Calculated properties

Formula	Symmetry	Case	Theory	Remark	Average electron effective mass [mₑ]	measured
scotlandite (PbSO3)	-	-	PBEsol	-	0.68	-
K2NbSbO6	Fm-3m	-	AM05	-	0.33	-
Na3PS2Se2	P21	-	PBEsol	-	0.55	-
cubic BaTiO3	Pm-3m	uniaxial strain ε = +0.5% along [110]	PW91+U	-	0.67	unstrained BaTiO3 (P4mm): electron mass 6.5 m_e
Y2Al3BN6	P3m1	lattice parameters set to Sc2Al3BN6 values	RPBE	-	0.32	-
HfSiO4	Fmmm	uniaxial strain ε = -2.4% along [010]	r2SCAN	-	0.75	-
ScLa2AlO6	R3	-	PBEsol	-	0.93	-
ordered ZnS0.75Te0.25	Cm	(001) plane strained biaxially by -3%	r2SCAN	-	0.20	-
Ag2GeS3	Cc	-	PBEsol	doubtful: the gap is so narrow that the bands may be inverted	0.08	-
BaSrTi2O6	Amm2	-	PBEsol	-	0.63	-
HfSnSi2O8	Pm	+3% biaxial strain in the (001) plane	r2SCAN	-	0.43	-
Zn6CN2Te	Pmn21	-	PBE	-	0.13	-
Na2ReCl6	Fm-3m	-	PBEsol	doubtful	1.19	-
AlScGa6N8	C2/m	-	r2SCAN	-	0.23	-
GeSi2O6	C2	ε = +1.5% along [001], all other strain components zero	r2SCAN	-	0.53	-
Ga3P2N	-	ultrathin sheet	PBE	-	0.12	-
half-Heusler TaFeSb	-	-	r2SCAN	-	0.35	-
Sr3ReH7	P63/mmc	-	AM05	-	0.92	-
Li2H2SeO5	P21	uniaxial strain ε = -2.4% along [001]	SCAN	-	0.75	-
ScInN2	R-3m	-	revPBE	-	0.21	-
La2LuAlO6	C2/m	uniaxial strain ε = -1.2% along [010]	PBEsol	-	1.11	-
ordered Sn0.25Si0.75O2	Pmm2	uniaxial strain ε = -1% along [001]	PBE	-	0.34	-
MoSSe	P3m1	(0001) plane strained biaxially by +1.5%	GFN1-xTB (tight binding)	doubtful: it relaxed to a cell whose proportions differ from the given one's by over 8%	0.80	-
corundum-type Rh2O3	-	-	PBEsol	-	2.62	-
Mg5S2Se2Te	I-4m2	-	optB88-vdW	-	0.21	-
Ga2AlN3	P3m1	applied [1-100]–[0001] shear of +6.75%	LDA	-	0.20	-
Y2PbTiO6	R32	-	PW91	-	2.48	-
ordered W0.25Mo0.75Te2	Imm2	+2% (010) biaxial strain, out-of-plane dimension fixed	PBE	doubtful	0.79	-
LaYAl2O6	I-42m	-	r2SCAN	-	0.62	-
PbSi4C5	R3m	(0001) plane strained biaxially by +1.2%	PBE	doubtful: the gap is so narrow that the bands may be inverted	0.31	-
ZrSn2S3Se3	Cm	-	r²SCAN+rVV10	-	0.75	-
InAl3P2As2	R3m	at 1 GPa	PBEsol	-	0.33	-